{"compound": "CaCu2P2", "space_group": "P4/nmm", "system": "(100) surface, 6.0 Å film", "method": "r2SCAN", "work function Φ [eV]": 4.4}
{"compound": "Co2MoTi3Si3", "space_group": "Amm2, orthorhombic", "system": "(0 1 0) surface plane, 21.5 Å film", "method": "HSE06", "work function Φ [eV]": 4.1}
{"compound": "Ti2HfO", "system": "thin (100)-oriented layer, about 9 Å thick (on the ordered crystal's own axes), with Ge for the outermost Ti", "method": "PBEsol", "work function Φ [eV]": 4.4}
{"compound": "In5AgMg4", "system": "thin (110)-oriented layer, about 9 Å thick", "method": "TM", "work function Φ [eV]": 4.0}
{"compound": "Au3LaSr", "space_group": "Cmcm, orthorhombic", "system": "(0 0 1) surface plane, 6.9 Å film", "method": "r2SCAN", "work function Φ [eV]": 3.1}
{"compound": "MoW2Ta", "space_group": "Immm, orthorhombic", "system": "(0 1 0) surface plane, 8.9 Å film", "method": "r2SCAN", "work function Φ [eV]": 4.6}
{"compound": "Hf5In", "space_group": "P4/mmm", "system": "(110) surface, 8.8 Å film", "method": "r2SCAN+SOC", "work function Φ [eV]": 3.9}
{"compound": "SnNi2Zr", "space_group": "P63/mmc, hexagonal", "system": "(11-20) surface plane, 10.6 Å film", "method": "PBEsol", "work function Φ [eV]": 4.5}
{"compound": "AuPd2Sc3Mg3", "system": "thin (10-10)-oriented layer, about 12 Å thick (on the ordered crystal's own axes), with Ca for the outermost Mg", "method": "HSE06", "work function Φ [eV]": 3.3}
{"compound": "Cu8CaAs4", "space_group": "I4/m, tetragonal", "system": "(1 0 1) surface plane, 10.7 Å film", "method": "optPBE-vdW", "work function Φ [eV]": 5.0}
{"compound": "NiLaGe2", "space_group": "Cmcm, orthorhombic", "system": "(0 0 1) surface plane, 8.4 Å film", "method": "PBEsol", "work function Φ [eV]": 3.9}
{"compound": "ZrReS4", "space_group": "C2/m", "system": "sheet, 2 layers", "method": "rVV10", "work function Φ [eV]": 5.9}
{"compound": "CaCl2-type PtO2", "system": "(1 0 0) surface plane, 13.4 Å film", "method": "LDA", "work function Φ [eV]": 7.0}
{"compound": "Ir5Ru4", "space_group": "I4/mmm, tetragonal", "system": "(1 1 0) surface plane, 11.4 Å film", "method": "rMS-RPBEl", "work function Φ [eV]": 5.2}
{"compound": "Sn2RuLa5", "system": "thin (010)-oriented layer, about 12 Å thick (on the ordered crystal's own axes)", "method": "PBEsol", "work function Φ [eV]": 2.9}
{"compound": "VIr5", "space_group": "Cmmm", "system": "(100) surface, 3.8 Å film", "method": "HSE06", "work function Φ [eV]": 5.3}